DFT results

crystal & symmetry & system & theory & remark & result \\
\hline
FeZr$_5$Sb$_3$ & P6$_3$/mcm & Mn$_{\mathrm{Fe}}$ center, 1 in 4 & r²SCAN & - & D(E) averaged from about 0.4 eV below to about 0.4 eV above E$_F$ 0.617 states/eV per atom; degree of spin polarisation around E$_F$ 1.21 %; total spin magnetic moment of the cell 8.13 Bohr magnetons; maximum spin magnetic moment on a single atom 3.615 Bohr magnetons \\
CrHf$_4$N$_5$ & R$\bar{3}$m & V$_{\mathrm{Cr}}^{0}$ center, 40-atom cell & GGA-PBEsol & - & D(E) averaged from about 0.4 eV below to about 0.4 eV above E$_F$ 0.282 states/eV per atom; degree of spin polarisation around E$_F$ -13.76 %; maximum spin magnetic moment on a single atom 1.711 Bohr magnetons \\
Heusler InPd$_2$Sc & Fm$\bar{3}$m & Ni$_{\mathrm{Pd}}$ center, 1 in 16 & GGA-PBEsol & - & D(E) averaged from about 0.4 eV below to about 0.4 eV above E$_F$ 0.532 states/eV per atom \\
Y5SnSi2 & I4/mcm & - & GGA-PBEsol & doubtful: it relaxed to a cell whose proportions differ from the given one's by over 8% & D(E) averaged from about 0.4 eV below to about 0.4 eV above E$_F$ 1.116 states/eV per atom \\
AlMg$_6$O$_8$ & Fm$\bar{3}$m & V$_{\mathrm{O}}^{0}$ center (6-fold site), 60-atom cell & MS-B86bl & - & D(E) averaged from about 0.4 eV below to about 0.4 eV above E$_F$ 0.512 states/eV per atom \\
Ir$_2$La$_3$ & R$\bar{3}$ & Ba$_{\mathrm{La}}$ center (14-fold site), 1 in 18 & optB88-vdW & - & D(E) averaged from about 0.4 eV below to about 0.4 eV above E$_F$ 0.772 states/eV per atom \\
AlZn$_4$Au$_3$Ba$_2$ & P$\bar{4}$m2 & V$_{\mathrm{Al}}^{0}$ center, 40-atom cell & optB88-vdW & - & D(E) averaged from about 0.4 eV below to about 0.4 eV above E$_F$ 0.504 states/eV per atom \\
Ni$_4$IrLa$_2$Sb$_3$ & P$\bar{4}$m2 & Sn$_{\mathrm{Sb}}$ center (4-fold site), 8.33% Sn & vdW-DF-C09 & - & D(E) averaged from about 0.4 eV below to about 0.4 eV above E$_F$ 0.900 states/eV per atom \\
Al$_4$AuPd$_3$Ca$_4$Ge$_4$ & R3m & - & GGA-PBEsol & - & D(E) averaged from about 0.4 eV below to about 0.4 eV above E$_F$ 0.406 states/eV per atom \\
ZnIr$_4$Ca$_2$Ge$_3$ & C222 & Ga$_{\mathrm{Ge}}$ center (5-fold site), 1 in 9 & r²SCAN+D3(BJ)-ATM & - & D(E) averaged from about 0.4 eV below to about 0.4 eV above E$_F$ 0.340 states/eV per atom \\
TiPd14Sn & P4/mmm & - & r²SCAN+D3(BJ)-ATM & - & D(E) averaged from about 0.4 eV below to about 0.4 eV above E$_F$ 0.923 states/eV per atom \\
Heusler AlAu$_2$Sc & - & - & GGA-PBEsol & - & D(E) averaged from about 0.4 eV below to about 0.4 eV above E$_F$ 0.410 states/eV per atom \\
Zr5Ru & P4/mmm & - & r²SCAN & - & D(E) averaged from about 0.4 eV below to about 0.4 eV above E$_F$ 1.060 states/eV per atom \\
V3Al & Pm-3n & - & TPSS & - & D(E) averaged from about 0.4 eV below to about 0.4 eV above E$_F$ 1.481 states/eV per atom \\
Ag$_3$AsSe$_4$ & P$\bar{4}$3m & S$_{\mathrm{Se}}$ center, 1 in 16 & HSE06 & - & D(E) averaged from about 0.4 eV below to about 0.4 eV above E$_F$ 0.194 states/eV per atom \\
Pd$_2$Ge & P31m & Sb$_{\mathrm{Ge}}$ center (site 2 of 2), 1 in 9 & r²SCAN+D3(BJ) & - & D(E) averaged from about 0.4 eV below to about 0.4 eV above E$_F$ 0.191 states/eV per atom \\